Simulation summary

H-covered Si(001)-(2×1) with rebonded SB step edges, apart from the reacting sites, reaction SiHCl3(g) → SiHCl2* + Cl* (dissociative adsorption) at two neighbouring rebonded atoms at a step's foot (bare Si and bare Si), 4.73 nm² cell / transition-state theory on rev-vdW-DF2//r2SCAN+rVV10 (remark: r2SCAN+rVV10 missed its lab check on barriers; a barrierless path may exist; a lower path may exist) / log10 of the rate constant of crossing the barrier in s⁻¹ (from the adsorbed state, 800 °C): 11.9 / log10 of the rate constant of crossing the barrier in s⁻¹ (from the adsorbed state, 1000 °C): 12.0
Si(001) surface with a 2×1 surface unit cell and Cl termination, reaction P(SiH3)3(g) + Cl* → P(SiH3)2* + SiH3Cl(g) (exchange with a surface group; the two bonds swap partners) at a surface Ge atom next to Ge, 2.36 nm² cell / transition-state theory on rev-vdW-DF2//r2SCAN+rVV10 (remark: not checked against measurements) / log10 of the rate constant of crossing the barrier in s⁻¹ (from the adsorbed state, 800 °C): 5.1
amorphous SiO2 surface with 4.1 OH nm⁻², etch step (*O)SiF3 + HF(g) + NH3(g) → *OH + NH3(g) + SiF4(g) (HF breaking the last Si-O back bond, with NH3 as the proton's relay; once the site has reacted with 2 HF), at a site where one Si atom starts bonded to F at 1.56, F at 1.57, F at 1.57, O at 1.60 Å, 1.45 nm² cell / transition-state theory on ωB97M-V//r2SCAN+rVV10 with a CCSD(T) cluster correction (remark: r2SCAN+rVV10 missed its lab check on barriers; one patch of a glass that a learned potential made; one site of one small amorphous model; the products lie above the transition state; the surface is metastable, as it has a lower form) / log10 of the rate constant of crossing the barrier in s⁻¹ (from an intermediate, 25 °C): 5.3 / log10 of the rate constant of crossing the barrier in s⁻¹ (from an intermediate, 250 °C): 8.8 / log10 of the rate constant of crossing the barrier in s⁻¹ (from an intermediate, 600 °C): 10.8